DFT results

Calculations on triclinic Lu2Sc4TaO12 (lutetium scandium tantalum oxide) in P1, No. 1 with DFT-r2SCAN yield an average distance from Lu to its 6 nearest neighbors of 2.213 Å.